LuNiP (I41md) by r2SCAN meta-GGA → magnetic moment 0.00 μB per atom